Computed values

Compound, Symmetry, System, Functional, Remark, Result
ruthenium(IV) oxide, P42/mnm, "rutile structure, shear on the (110) plane in the [001] direction, remaining stresses relaxed to zero", r²SCAN, "run without spin, though a magnetic state lies lower at the highest stress; past the peak, where the crystal may have given way; past the first instability in r2SCAN", deformation energy (29.3% strain in shear) 356.2 meV per atom
a-SiO2 with F at an areal density of 4.1 × 10¹⁴ cm⁻², -, "etch step (*O)3SiF + CHF3(g) → (*O)2SiF2 + *OCHF2 (CHF3 breaking the Si-O back bond), central Si with r(Si–F) = 1.56 Å and r(Si–O) = 1.61, 1.62, 1.64 Å before reaction, scissile bond 1.64 Å, A_cell = 1.45 nm²", r2SCAN+rVV10, "one patch of a glass that a learned potential made; one site of one small amorphous model; the surface is metastable, as it has a lower form", Si–F distance of the newly created bond at the product geometry 1.56 Å; O–C distance of the newly created bond at the product geometry 1.36 Å
wurtzite gallium nitride, -, "substitutional Be impurity at the Ga site next to a substitutional Fe impurity at the Ga site, charge -1, spin 5/2, about C1 symmetry, nucleus: Be with 4 N at 1.82 to 1.84 Å, part of the defect, 3.13 Å from the atom with the most spin", HSE06, -, "⁹Be hyperfine eigenvalue with the smallest magnitude -0.05 MHz; ⁹Be hyperfine eigenvalue with the intermediate magnitude -0.15 MHz; principal hyperfine value of Be-9, largest in magnitude -1.17 MHz"
"hydroxylated monoclinic HfO2(-111), with 2.3 terminal OH and 2.3 bridging OH per nm²", -, "band of the O-H stretch of hydrogen-bonded OH bonded to two Hf (one mode per cell) at the reacting site before the step O-H* + GaEt3 → O-GaEt2* + C2H6, 1.3 nm² cell", GGA-PBEsol, not checked against measurements, IIR per cell (E ⊥ surface) 47 km/mol
copper, Fm-3m, "Pt randomly substituted for Cu, concentration of 12.0 per 100 host sites, no thermal vibrations, isotropic average", r2SCAN + Kubo-Greenwood on PBEsol geometries, "spin-orbit coupling, which is left out, would probably raise it", residual resistivity ρ0 16.6 μΩ·cm; specific residual resistivity of the defects ρ0/c 1.4 μΩ cm per % of sites
"ABC-type thermal ALD of Ru on Ru(0001) (A = Ru(1,3-butadiene)(PhEt), B = NH3, C = H2)", -, "doses: 10 Pa for 2 s then 100 Pa for 10 s then 100 Pa for 10 s, with 5 s purges, PhEt: ethylbenzene", a mean-field microkinetic model on optB88-vdW//rev-vdW-DF2 (worse than guessing on published processes), "this model missed its lab check; the precursor already loosens a ligand as it lands; the model has no sink for the precursor's carbon, so any that stays limits growth; no growth of Ru, with solid C favoured; that may be false, as this functional puts deposition too far uphill", "net GPC (Ru, 100 °C) 0.011 atoms/nm²"
wurtzite aluminum nitride, -, "substitutional S impurity at the N site next to an Al vacancy, spin state with total moment 3 μB for defect charge +1 and 2 μB for defect charge 0", HISS, the spin is unsure; such values missed their lab check, "vertical emission energy for radiative capture of an electron by the defect in charge state +1 3.66 eV; vertical excitation energy from the defect level to the CBM, initial charge state 0 5.44 eV; vertical PL energy, valence band hole captured by the defect at q = 0 1.18 eV; E_abs for hole photoemission to the valence band from q = +1 (vertical) 2.96 eV"
"aniline adsorbed on Si(111), with one OH on each top Si atom", -, 0.87 intact molecules per nm², r2SCAN+rVV10, an idealized termination, "substrate deformation energy E_def,sub 0.22 eV; deformation energy of the adsorbate 0.02 eV; adsorbate-surface interaction energy E_int at the adsorbed geometry -1.08 eV; nonlocal correlation contribution to the adsorption energy (dispersion) -0.30 eV"
"decomposition of adsorbed Ir(cyclo[C(CH2)CHCHCHCH])(1,5-cyclooctadiene) to adsorbed Ir(1,5-cyclooctadiene) and adsorbed cyclo[C(CH2)CHCHCHCH] on the (211) surface of iridium", -, "cod: 1,5-cyclooctadiene", harmonic transition-state theory on rev-vdW-DF2, "this method missed its lab check on barriers; an adsorbate's ring lies on the surface, and has nearly left its metal", log10 of the forward rate constant in s⁻¹ at 200 °C 9.6; log10 of the forward rate constant in s⁻¹ at 300 °C 10.2; log10 of the forward rate constant in s⁻¹ at 400 °C 10.7
theta-aluminum oxide, -, "substitutional Mg impurity at the Al site next to an Al vacancy, charge -1, spin 3/2, on the Al site with 4 O at a mean 1.77 Å and the Al site with 6 O at a mean 1.93 Å, about Cs symmetry, nucleus: O with 3 Al at 1.92 to 1.94 Å, 1 Mg at 2.13 Å and 1 O at 2.17 Å, 3.4 Å from the atom with the most spin", r2SCAN on HSE06 geometries, the ground state is unsure, ¹⁷O quadrupole coupling constant -6.11 MHz; atomic spin population (Voronoi partitioning) 0.430 electrons
reaction MoHCp(CO)3* → MoHCp(CO)2* + CO* on Mo(110) precovered with 11.4 H per nm², -, 1.75 nm² surface supercell, optB88-vdW//rev-vdW-DF2, the same calculation in rev-vdW-DF2 missed its lab check on clean surfaces' barriers; the saddle has no imaginary mode on a rigid slab; DFT didn't follow the whole path; the saddle is mainly another motion than the bond's breaking, "Ea,app (from the gas-phase reactant) -4.18 eV; change in transition-state energy from the clean surface, with both energies relative to the gas 1.03 eV"
pentatitanium trisilicide, P63/mcm, "interstitial S atom, energetically preferred site, S with 6 neighboring Ti, referenced to S2 gas", PBEsol on rescaled r2SCAN geometries, not checked against measurements, solution energy without ZPE correction -4.12 eV; E_sol incl. r2SCAN ZPE -4.07 eV
CH2CHCHCH2 on O/Rh(211) at an O precoverage of 5.6 atoms/nm², -, 1.07 nm² surface supercell, rev-vdW-DF2, "the layer rearranges into a higher form than its reference, and a lower one may exist; the search may have missed a lower arrangement of the layer", net adsorbate charge (Bader partitioning of the electron density) 0.00 e; adsorption-induced work function change -0.72 eV; highest unscaled harmonic adsorbate frequency ω_max 3107 cm⁻¹
BN, F-43m, "Be on B's site next to a vacancy of N, charge +1, spin 1/2, about C3v symmetry, nucleus: B with 4 N at 1.55 to 1.60 Å, 2.4 Å from the atom with the most spin, mean of 6 alike", DD-PBE0 on HSE06 geometries, -, ¹¹B Fermi contact term A_iso 4.98 MHz; axial part b of the boron-11 hyperfine tensor (where A∥ = a + 2b) 0.87 MHz; nuclear quadrupole coupling constant of ¹¹B 0.62 MHz; atomic spin population (Voronoi partitioning) 0.006 electrons
"bare NiSi (010) substrate (Pnma axes, b < a, c)", -, "Ta atom (in F4Ta; bonded to 4 F, and to Si of the surface) of reacted TaF5 (split into F4Ta (on Si) and F (on Si)), 0.89 nm⁻² coverage", RPBE ΔSCF on r2SCAN+rVV10 geometries, "not checked against measurements; the thin slab distorts; the surface is metastable, as it has a lower form; other products may be lower; less sure for a transition metal in a compound", Ta 4f7/2 BE shift from Ta with 5 bonded F neighbors in TaF5 vapor (WF of the adsorbate-free surface added) -5.64 eV
interstitial H near the interfaces of HfO2 over SiO2 on Si(110), -, "0.1 Å into the Si from interface 1, the upper (110) face of Si against SiO2, bonded to 1 O at charge +1, bonded to 1 Si at charge -1", TASK, one site in one model; its rebonding leaves an atom further out short of a bond; its depth differs with its charge; the same calculation in HSE06 missed its lab check, "Hubbard U of the defect level, U_eff, with q = 0 as the middle charge state -0.09 eV"
bixbyite In2O3, Ia-3, "N on O's site next to Zn on In's site, charge +3, spin 1/2, on the In site with 6 O at a mean 2.19 Å, about C1 symmetry, nucleus: In with 6 O at 2.12 to 2.31 Å, 3.39 Å from the atom with the most spin", DD-PBE0 on HSE06 geometries, -, ¹¹⁵In nuclear quadrupole coupling constant 177 MHz; atomic spin population (Voronoi partitioning) 0.006 electrons
β-Si3N4(0001) surface terminated with 6.0 NH2 and 6.0 NH per nm², -, "band of the antisymmetric C-H stretch of CH2 bonded to C and N (mixed with the C-H stretch of CH3 bonded to N; one mode per cell) at the reacting site before the step N-Hf(NH2)(NEtMe)2* + NH3 → N-Hf(NH2)2(NEtMe)* + HNEtMe (earlier: Hf(NEtMe)4 binds at N-H and loses NEtMe as HNEtMe, then NH3 replaces the grafted group's NEtMe with NH2, releasing HNEtMe), 1.5 nm² supercell", rev-vdW-DF2, not checked against measurements, IIR per cell (E ⊥ surface) 25 km/mol
amorphous indium gallium oxide with an atomic In:Ga ratio of 1:5, -, "O atom (bonded to 2 In and 2 Ga; 3.32 Å from the defect) at an O vacancy (charge +2; the missing O was bonded to 1 In and 2 Ga; nearest metals Ga at 2.5 Å, In at 2.7 Å, In at 3.4 Å, Ga at 3.6 Å and Ga at 3.7 Å)", HSE06 on r2SCAN geometries, such values missed their lab check; a learned potential made the glass; includes a lasting rearrangement of the glass, nuclear quadrupole coupling constant C_Q of ¹⁷O 3.00 MHz
a-In–Ga–Zn–O with cation ratio In:Ga:Zn = 10:1:1, -, "In atom (neighbours O at 2.06, 2.09, 2.13, 2.16 and 2.23 Å; nearest metal In at 3.20 Å; 2.72 Å from the defect) at interstitial H (charge +1; as a hydroxyl; nearest metals In at 2.7 Å, In at 2.7 Å, In at 2.7 Å, In at 3.2 Å and In at 3.2 Å)", r²SCAN, "not checked against measurements; a learned potential made the glass; the structure isn't a minimum in HSE06; without the cell's charged background, about 0.2 eV higher per unit of positive charge; with the core hole its sign may differ", "In 1s binding energy shift in the initial-state approximation, relative to the In mean in the pristine film 0.28 eV; In 1s binding energy shift in the initial-state approximation, relative to the same atom without the defect 0.44 eV"
"GeH(OH)2-GeH3/H2O etch reaction (germanium cluster model, Ge-Ge bond breaking, H3PO4-assisted, aqueous)", -, "direct mechanism with no adduct intermediate, 3 additional explicit waters, etchant concentration 1 mol/L", ωB97M-V/C-PCM//B3LYP-D4, this method missed its lab check, "ΔG of the reactant complex vs. separated reactants (25 °C) 8.3 kJ/mol; first-step activation free energy measured from the separated reactants (Ge–O formation with Ge–Ge scission and H transfer, 25 °C) 152.1 kJ/mol; Gibbs energy with respect to the infinitely separated reactants of the intermediate with the bond cleaved and a new group attached to the centre at 25 °C 154.0 kJ/mol; ΔG(TS2, 2 H transfers) vs. separated reactants at 25 °C 147.9 kJ/mol; product-complex free energy at 25 °C, referenced to the free reactants 11.5 kJ/mol"
O vacancy close to the interface of a HfO2/SiO2 gate stack on Si0.5Ge0.5(001) biaxially strained to match Si, -, "0.3 Å into the Si0.5Ge0.5 from interface 1, the upper (001) face of Si0.5Ge0.5 against SiO2, total charge 0, reaction: Si-Si + HF → Si-F + H-Si", HISS, "one path at one site in one model; an end point may not be fully relaxed; more than one step, with one saddle converged; not checked against measurements", energy barrier from the initial state to the transition state 1.22 eV; barrier height for the reverse reaction 1.95 eV
rock salt AlN with Sr on 8.33% of the cation sites and Ge on 8.33% of the cation sites, -, "stress-free, one quasi-random Al40Sr4Ge4N48 cell", r²SCAN, not checked against measurements, cell parameter a 4.188 Å
a-In–Ga–Zn–O with cation ratio In:Ga:Zn = 1:4:1, -, "O atom (bonded to 1 In, 1 Ga and 1 Zn; 3.31 Å from the defect) at an O vacancy holding one H (charge +1; as H on metal; the missing O was bonded to 1 In, 1 Ga and 1 Zn; nearest metals Ga at 1.9 Å, In at 2.2 Å, Zn at 2.2 Å, Ga at 3.4 Å and Ga at 3.6 Å)", r²SCAN, "not checked against measurements; a learned potential made the glass; without the cell's charged background, about 0.2 eV higher per unit of positive charge; with the core hole its sign may differ", "O 1s binding energy shift in the initial-state approximation, relative to the O mean in the pristine film 0.11 eV; O 1s binding energy shift in the initial-state approximation, relative to the same atom without the defect 0.27 eV"